* GaTi8N4 (space group I4/m), dilute Cr solute: DFT-r2SCAN Cr solution energy E_sol 0.24 eV, solution energy of Cr referenced to its chemical potential at saturation 0.24 eV, V(cell with one Cr solute) − V(pristine cell) 1.2 Å3
* (112) Fe3Ni12Ge surface (space group P4/mmm, No. 123): DFT-r2SCAN surface formation energy 2.36 J m-2